MACE-MPA-0+D3(BJ) (machine-learned potential) gives monoclinic AgLiCdO2 (C2/m) an E_f of -1.01 eV atom⁻¹. PBEsol predicts that ErFe2Si2 (I4/mmm) (-1% biaxial strain in the (001) plane) has a calculated band gap of 0.00 eV. HSE06 predicts that L12 VPd3 (uniaxial strain ∥ [111]: +0.75%) (remark: not the ground state; doubtful) has a lowest zone-center optical phonon frequency (negative if imaginary) of 105.9 cm^-1. SevenNet-0 (machine-learned potential) predicts that TaRu3B (Pm-3m) has a Hill shear modulus of 69.50 GPa, an E_Hill of 191.3 GPa, an elastic constant C11 of 435.0 GPa, an elastic constant C12 of 170.2 GPa, an elastic constant C44 of 43.76 GPa and a ν_VRH of 0.377.